Formula; Symmetry; System; Method; Remark; Result
Sr₅SnTe₆ (strontium tin telluride); C2/m, no. 12; T/K = 300; r2SCAN+rVV10; -; "lattice thermal conductivity (k_L) 3.2 W/(m K); κ_L (isotopically pure) 3.2 W/(m K); κ_ph with boundary scattering for 100 nm grains 2.4 W/(m K); lattice thermal diffusivity 2.8 mm²/s; C_V 1.12 MJ/(m³ K); heat-capacity-weighted anharmonic phonon linewidth as a percentage of frequency 1.9"
NiS₆F₂; C2/m, no. 12; T/K = 300; r2SCAN+rVV10; -; "lattice thermal conductivity (k_L) 1.7 W/(m K); κ_L (isotopically pure) 1.7 W/(m K); κ_ph with boundary scattering for 100 nm grains 1.4 W/(m K); lattice thermal diffusivity 0.87 mm²/s; C_V 1.90 MJ/(m³ K); heat-capacity-weighted anharmonic phonon linewidth as a percentage of frequency 4.8"
8H perovskite NaBa₄Ru₃O₁₂; -; T/K = 300; DFT (r2SCAN); -; "lattice thermal conductivity (k_L) 1.9 W/(m K); κ_L (isotopically pure) 1.9 W/(m K); κ_ph with boundary scattering for 100 nm grains 1.5 W/(m K); lattice thermal diffusivity 0.80 mm²/s; C_V 2.39 MJ/(m³ K); heat-capacity-weighted anharmonic phonon linewidth as a percentage of frequency 2.4"
TbAsSe; Pnma; at 600 K; DFT (r2SCAN); "metallic, and in good metals electrons carry most of the heat; the lattice part leaves out scattering by electrons, so may be too high"; "lattice thermal conductivity (k_L) 2.8 W/(m K); κ_L (isotopically pure) 2.8 W/(m K); κ_ph with boundary scattering for 100 nm grains 2.4 W/(m K); lattice thermal diffusivity 1.5 mm²/s; C_V 1.82 MJ/(m³ K); heat-capacity-weighted anharmonic phonon linewidth as a percentage of frequency 1.7"
ordered Ba₀.₅Sr₁.₅Sn; Pmc2₁, no. 26; T/K = 300; DFT (r2SCAN); -; "lattice thermal conductivity (k_L) 0.84 W/(m K); κ_L (isotopically pure) 0.85 W/(m K); κ_ph with boundary scattering for 100 nm grains 0.69 W/(m K); lattice thermal diffusivity 0.82 mm²/s; C_V 1.02 MJ/(m³ K); heat-capacity-weighted anharmonic phonon linewidth as a percentage of frequency 2.0"
ordered Ba₀.₇₅Sr₀.₂₅MgF₄; Cm, no. 8; T/K = 300; DFT (r2SCAN); -; "lattice thermal conductivity (k_L) 1.3 W/(m K); κ_L (isotopically pure) 1.3 W/(m K); κ_ph with boundary scattering for 100 nm grains 1.1 W/(m K); lattice thermal diffusivity 0.50 mm²/s; C_V 2.52 MJ/(m³ K); heat-capacity-weighted anharmonic phonon linewidth as a percentage of frequency 8.0"
Ag2InGaO4; P-3m1; at 300 K; DFT (r2SCAN); -; "a-axis phonon thermal conductivity κ_ph 11 W/(m K); κ_L along b 11 W/(m K); κ_lat (c axis) 17 W/(m K)"
Mn₃Cr₃O₈ (manganese chromium oxide); C2/m, no. 12; T/K = 300; r2SCAN+U; -; "a-axis phonon thermal conductivity κ_ph 22 W/(m K); κ_L along b 22 W/(m K); κ_lat (c axis) 24 W/(m K)"